{"formula": "PtK2Br6", "sg": "C2/m", "xc": "r²SCAN+rVV10", "mean Bader basin volume (K) [Å³]": 21.9, "mean Bader basin volume (Pt) [Å³]": 16.0, "mean Bader basin volume (Br) [Å³]": 34.4}